Calculated properties

Compound	System	Functional	Remark	Vertical level above valence band of monolayer WS2 (charge +1 to +2) [eV]	Mass-weighted displacement ΔQ between the charge states (+2/+1) [amu^½ Å]
O vacancy near the interface of an amorphous HfO<sub>2</sub> layer on a WS<sub>2</sub> monolayer	layer: amorphous HfO<sub>2</sub>, distance from interface 2: 5.1 Å, bonded atoms: 3 Hf	HSE06+D3(BJ)	one site in one model; one charge is only metastable; the defect moves or rebonds away from this site; not converged with the cell's size; a lower structure may be missing; this method missed its lab check; includes rebonding	0.54	17.8